DFT results

1. initially bare Cu(111), then modified (added S: 1.5 per nm²), recoil ejection of S from the surface, kick along the outward normal to the S atom, which has 3 S-Cu bonds to the surface and is outermost, 0.66 nm² cell at 0 K, one trajectory after a recoil of 5.005 eV: r2SCAN molecular dynamics restoring force on S at 9.82 fs 3.22 eV/Å, restoring force on S at 22.25 fs 3.16 eV/Å, restoring force on S at 39.49 fs 1.48 eV/Å, restoring force on S at 63.18 fs 0.86 eV/Å, restoring force on S at 92.91 fs 0.37 eV/Å